Calculated properties

Crystal  System  Method  Remark  Result
CH3OH* dissociation to CH3O* and H* on the Ru(0001) surface at a Cp precoverage of 1.9 nm⁻²  1.59 nm² surface supercell  r²SCAN+rVV10//rev-vdW-DF2  not checked against measurements  surface reaction energy ΔE, each adsorbate in its own cell -0.77 eV
AlN(10-10), with one NH2 on each top Al and one H on each top N  band of the antisymmetric N-H stretch of NH2 bonded to Hf (2 modes per cell) at the reacting site after the step N-H* + N-Hf(NH2)3* → (N)2Hf(NH2)2* + NH3 (earlier: HfCl4 binds at N-H and loses Cl as HCl, then NH3 replaces the grafted group's Cl with NH2, releasing HCl (three times)), 0.9 nm² cell  rev-vdW-DF2  the product may have lower forms  mean harmonic wavenumber weighted by IR intensity 3462 cm^-1
hydroxylated monoclinic HfO2(-111) slab carrying 2.3 terminal OH groups, 2.3 bridging OH groups and 2.3 H2O molecules per square nanometer of surface  surface O atom (bonded to H and 2 Hf, and to Ti of the adsorbate; 1.0 Å below the adsorbate-free surface's top heavy atom) beside the adsorbed product of the step O-H* + Ti(OiPr)4 → O-Ti(OiPr)3* + iPrOH, surface coverage 0.76 nm⁻²  r²SCAN ΔSCF on r²SCAN+rVV10 geometries  its lab check passed, but had no case like this; the product may have lower forms  O 1s BE (vs. E_vac of the adsorbate-free surface, one-point calibration to experiment) 536.60 eV; O 1s BE shift from the substrate signal 1.86 eV; initial-state contribution to the substrate-referenced oxygen 1s binding-energy shift 1.01 eV; screening component of the substrate-referenced oxygen 1s binding-energy shift 0.85 eV
aqueous conversion of [Fe(C7H6N2)(H2O)5]³⁺ (octahedral, sextet, ligand bound by 1 ring N, protonated at ring N) to [Fe(C7H6N2)(H2O)6]³⁺ (pentagonal bipyramidal, sextet, ligand bound by 1 ring N, protonated at ring N)  balanced by liquid water; ligand, in any protonation state: benzimidazole  LC-ωPBE-D3(BJ)/SMD//B3LYP-D4 with no outer waters  not checked against measurements  standard Gibbs free energy change at 25 °C 54.8 kJ mol⁻¹